DFT results

Ba2ReH7 (space group Cm), +1.6% biaxial strain in the (001) plane, other dimensions held | HISS+SOC | calculated band gap 2.64 eV
PbRhTiLi (space group F-43m), +1% uniaxial strain along [001] | r2SCAN | calculated band gap 1.13 eV